TaMoS3Te (#156) / HSE06+D3(BJ) / density of states N(E) averaged over approximately EF ± 0.2 eV 0.192 states/eV per atom / spin polarization near the Fermi level -74.11 % / largest on-site spin moment 0.373 μB
Sc-Sn compound Sc2Sn (#139) / HISS / density of states N(E) averaged over approximately EF ± 0.2 eV 1.154 states/eV per atom / average Fermi velocity 3.039 10⁵ m/s
Mg-Ti-Au compound MgTi2Au3 (#123) / r2SCAN+D3(BJ) / density of states N(E) averaged over approximately EF ± 0.2 eV 0.631 states/eV per atom / spin polarization near the Fermi level 21.69 % / largest on-site spin moment 0.833 μB
Ti-Pt-Ni-Zn compound TiPtNiZn (#119), uniaxial ε_[100] = -2.25%, ε⊥ = 0 / HSE06 (remark: doubtful: the average over energy may be far from the value at the Fermi level itself, and can even change the other way) / density of states N(E) averaged over approximately EF ± 0.2 eV 0.097 states/eV per atom
V-Zn compound V3Zn (#65) / HSE12s / density of states N(E) averaged over approximately EF ± 0.2 eV 0.637 states/eV per atom / average Fermi velocity 4.485 10⁵ m/s / Hill shear modulus 56.75 GPa / E_Hill 153.6 GPa / ν (Hill average) 0.353 / longitudinal sound velocity vl (polycrystalline) 6.053 km/s
Mg2GaAl2 (P2/m) / vdW-DF-cx / density of states N(E) averaged over approximately EF ± 0.2 eV 0.391 states/eV per atom
chromium nitride (Cr3N) (#182) / PBEsol / density of states N(E) averaged over approximately EF ± 0.2 eV 0.934 states/eV per atom
Sc-Al compound Sc2Al (#139) / HSE06 / density of states N(E) averaged over approximately EF ± 0.2 eV 0.732 states/eV per atom / average Fermi velocity 3.623 10⁵ m/s
Nb-Ru compound NbRu (#129) / r2SCAN / density of states N(E) averaged over approximately EF ± 0.2 eV 0.897 states/eV per atom / average Fermi velocity 3.291 10⁵ m/s / direction-averaged Drude plasma frequency 4.920 eV / intraband plasma frequency ωp (E ∥ ab) 5.474 eV / ħω_p,c 3.564 eV / product of resistivity and electron mean free path, averaged over directions 9.190 10⁻¹⁶ Ω m²
Mg-Ti-Ag compound Mg2Ti3Ag (#123) / r2SCAN+D3(BJ)-ATM (remark: doubtful) / density of states N(E) averaged over approximately EF ± 0.2 eV 0.595 states/eV per atom / spin polarization near the Fermi level 4.76 % / largest on-site spin moment 1.185 μB
NbMo2Si6 (C222) / HSE12s / density of states N(E) averaged over approximately EF ± 0.2 eV 0.226 states/eV per atom
calcium rhodium arsenide (Ca2Rh3As) (#166), (0001) biaxial strain, ε = -0.5% / r2SCAN / density of states N(E) averaged over approximately EF ± 0.2 eV 0.476 states/eV per atom / E_strain 0.586 meV atom⁻¹ / direction-averaged in-plane stress σip (positive for tension) -1.132 GPa
scandium cobalt boride (ScCo3B2) (#191), ε_[11-20] = +2%, uniaxial / r2SCAN+rVV10 / density of states N(E) averaged over approximately EF ± 0.2 eV 0.506 states/eV per atom / E_strain 3.694 meV atom⁻¹ / uniaxial tensile stress (negative in compression) 5.889 GPa
V3S2 (I4/mmm), on the lattice of Ta3S2 / r2SCAN+rVV10 / density of states N(E) averaged over approximately EF ± 0.2 eV 0.870 states/eV per atom
tantalum molybdenum antimonide (Ta3Mo3Sb2) (#155) / PBEsol / density of states N(E) averaged over approximately EF ± 0.2 eV 0.523 states/eV per atom / Hill shear modulus 108.7 GPa / E_Hill 280.6 GPa / c11 365.9 GPa / c12 147.5 GPa / c13 158.1 GPa
Ta-Co-Cu compound Ta2Co3Cu (#166), +4.5% [0001]/[1-100] shear strain / r2SCAN+rVV10 / density of states N(E) averaged over approximately EF ± 0.2 eV 0.898 states/eV per atom / E_strain 8.862 meV atom⁻¹ / shear stress component 5.119 GPa
NbTiSi (P-62m) / HISS / density of states N(E) averaged over approximately EF ± 0.2 eV 0.363 states/eV per atom
In4NP2As (#160), under 2 GPa / r2SCAN / density of states N(E) averaged over approximately EF ± 0.2 eV 0.063 states/eV per atom
scandium titanium palladium nitride (ScTi2PdN) (#140) / MS0 / density of states N(E) averaged over approximately EF ± 0.2 eV 0.448 states/eV per atom
Bi3Sb2Se (#164) / WC / density of states N(E) averaged over approximately EF ± 0.2 eV 0.642 states/eV per atom
scandium hafnium nitride (Sc2HfN) (#71) / MN15-L / density of states N(E) averaged over approximately EF ± 0.2 eV 0.724 states/eV per atom / average Fermi velocity 2.899 10⁵ m/s
InAl2P2Bi (#156) / r2SCAN+SOC (remark: doubtful) / density of states N(E) averaged over approximately EF ± 0.2 eV 0.294 states/eV per atom
W2SiGe3 (C2) / SCAN / density of states N(E) averaged over approximately EF ± 0.2 eV 0.405 states/eV per atom
tungsten iron silicide (WFe3Si2) (#123) / HSE06 / density of states N(E) averaged over approximately EF ± 0.2 eV 0.258 states/eV per atom
Zr2VIn3 (R-3m) / PBEsol+SOC / density of states N(E) averaged over approximately EF ± 0.2 eV 0.820 states/eV per atom / largest on-site spin moment 1.022 μB / highest atom-resolved orbital moment mL in absolute value 0.050 μB
Ti2CAs (#194) / HSE06 / density of states N(E) averaged over approximately EF ± 0.2 eV 0.525 states/eV per atom
Mg-Cu compound Mg5Cu3 (#65) / HSE06 / density of states N(E) averaged over approximately EF ± 0.2 eV 0.271 states/eV per atom
zirconium ruthenium carbide (ZrRuC) (#189) / PBEsol / density of states N(E) averaged over approximately EF ± 0.2 eV 0.525 states/eV per atom / Hill shear modulus 137.2 GPa / E_Hill 351.7 GPa / c11 445.1 GPa / c12 175.4 GPa / c13 187.6 GPa
Au-Ag-Al compound Au3Ag3Al2 (#189) / HSE06 / density of states N(E) averaged over approximately EF ± 0.2 eV 0.217 states/eV per atom
Hf-Ta-Pd compound Hf3TaPd2 (#99), constrained to the Hf3ZrPd2 lattice / LDA (remark: doubtful: the result may owe much to the strain of another method's geometry) / density of states N(E) averaged over approximately EF ± 0.2 eV 0.677 states/eV per atom
SnPbGe4 (Imm2), +4.5% shear strain between [010] and [100] / r2SCAN+SOC / density of states N(E) averaged over approximately EF ± 0.2 eV 0.127 states/eV per atom
W2MoC2Si (#38) / HSEsol+SOC / density of states N(E) averaged over approximately EF ± 0.2 eV 0.268 states/eV per atom